Computed values

| crystal | symmetry | case | functional | remark | result |
|---|---|---|---|---|---|
| ordered Ge₀.₁₂₅Si₀.₈₇₅ | Pmn2₁, orthorhombic | neutral silicon antisite on the germanium site (SiGe), 32-atom supercell | r²SCAN | - | mean outward shift of the defect site's first shell of neighbours -0.034 Å; largest shift of a host atom 0.037 Å |
| Cs₂Li₂ThSe₄ | C2/m, monoclinic | neutral lithium antisite on the selenium site (LiSe) (3-fold site), 27-atom simulation cell, with respect to the elemental phases | MS1 | doubtful: it includes the strain energy of another functional's geometry | formation energy 5.5 eV |
| Ca2Au3Ga4Al | P-4m2 | neutral Ca vacancy, 30-atom cell | HSE | - | density of states within about 0.4 eV of the Fermi level 0.376 states/eV per atom |
| Ga₆AlAsSb₆ | R3m, rhombohedral | - | GGA-PBEsol | - | lattice constant a 4.285 Å; lattice constant c 73.43 Å |
| FrPbCO3F | P-6m2 | - | r²SCAN | - | calculated band gap 3.9 eV |
| TiNb₂WAl₁₂ | Cmm2, orthorhombic | neutral niobium-site vacancy (VNb) (site 2 of 2), 48-atom supercell | r2SCAN+rVV10 | - | density of states within about 0.4 eV of the Fermi level 0.222 states/eV per atom |
| LaPbSbO6 | P312 | (11-20) surface, 5.5 Å film | HLE16 | - | ionization potential 8.5 eV |
| Ba₂Pt₆GeAs (10-10) surface | R-3m, rhombohedral | 7.7 Å thick film | GGA-PBEsol | - | work function 4.1 eV |
| Bi₂Si₃O₉ | P6₃/m, hexagonal | rhenium at the silicon position (ReSi), 1 in every 6 substituted | GGA-PBEsol | - | net spin moment of the cell 1 μB |
| half-Heusler NbCoGe | - | - | r2SCAN+rVV10 | doubtful: it includes the strain energy of another functional's geometry | formation energy -0.5 eV per atom |
| Ti₄FeNi (010) surface | Cmmm, orthorhombic | 14.3 Å thick film | GGA-PBEsol | - | surface energy 2.3 J/m² |
| CSn₂Pb | Pmn2₁, orthorhombic | - | PET-OMat-S (machine-learned potential) | - | volume 27 Å³ per atom |
| Mn (111) surface | Pm-3n, cubic | 4.1 Å thick film | SevenNet-l3i5 (machine-learned potential) | - | surface energy 2.8 J/m² |
| Mg2CdZnSe4 | Cm | (010) surface, 8.3 Å film | HSE | - | ionization potential 6.7 eV |
| ordered Ta₀.₅Nb₀.₅W₀.₅Mo₀.₅ (110) surface | P4mm, tetragonal | 4.5 Å thick film | GGA-PBEsol | - | work function 4.6 eV |
| Hf2MoWO10 | Pm | - | r²SCAN | - | formation energy -2.8 eV per atom |
| Sr2CaP4 | Fdd2 | (010) surface, 12.8 Å film | HSE | - | calculated smallest direct gap 1.675 eV |
| In₅GaAs₂Sb₄ | P1, triclinic | neutral antimony-site vacancy (VSb) (site 2 of 4), 36-atom simulation cell, with respect to the elemental phases | r²SCAN | doubtful | formation energy 2.3 eV |
| NaPS₃ | P2₁/m, monoclinic | oxygen at the sulfur position (OS) (site 3 of 5), 1 in every 24 substituted | PBE0 | - | calculated widest gap near the Fermi level 3.947 eV; calculated gap between filled and empty levels 3.947 eV |
| WMo₂VSe₈ | Pmm2, orthorhombic | neutral interstitial molybdenum (Moᵢ), 24-atom supercell | r²SCAN | doubtful: the cells may differ in a second way, such as a distortion that only some of them made, so their differences needn't come from the stated change | density of states within about 0.4 eV of the Fermi level 0.209 states/eV per atom |
| SrRuNiO6 | P312 | - | GGA-PBEsol | - | lattice constant a 5.003 Å; lattice constant c 5.311 Å |
| GeS₂ | I-42d, tetragonal | indium at the germanium position (InGe), 1 in every 16 substituted | MS-PBEl | - | largest spin moment on one atom 0.079 μB |
| Ca₂MgPAs | Cmc2₁, orthorhombic | - | GGA-PBEsol | - | bulk modulus 50 GPa |
| MnCuGa | - | (11-20) film, about 8 Å thick, with Ag for the outermost Cu | HSE | doubtful | work function 4.5 eV |
| Nb₄Ru₅Zn | P4/mmm, tetragonal | - | vdW-DF3-opt2 | - | calculated band gap 0.0 eV |
| MgPdAuZn (110) surface | F-43m, cubic | 8.8 Å thick film | DFT-LDA | doubtful: it includes the strain energy of another functional's geometry | surface energy 1.2 J/m² |
| pyrophyllite dehydroxylate (Al₂Si₄O₁₁) | - | - | TASK | - | calculated smallest direct gap 7.114 eV |
| HfZr₂S₃Se₃ | - | neutral sulfur-site vacancy (VS) (next to 1 Hf and 2 Zr) in a sheet, 27-atom simulation cell, with respect to the elemental phases | PET-OMat-S+D3(BJ) (machine-learned potential) | - | formation energy 3.5 eV |
| CaLa₂Ag₆ (10-10) surface | P6/mmm, hexagonal | 21.4 Å thick film | r²SCAN | - | surface energy 1.0 J/m² |
| Hf₅MoSi₄ | P4/m, tetragonal | neutral interstitial hafnium (Hfᵢ), 30-atom simulation cell, with respect to the elemental phases | r²SCAN | - | formation energy 4.5 eV |
| AgTl₂I₃ | R-3, rhombohedral | bromine at the iodine position (BrI) (1-fold site), 1 in every 18 substituted | DFT-LDA | - | calculated widest gap near the Fermi level 2.110 eV; calculated gap between filled and empty levels 2.110 eV |
| RhPt₃In | Cmcm, orthorhombic | - | rev-vdW-DF2 | - | density of states within about 0.2 eV of the Fermi level 0.983 states/eV per atom |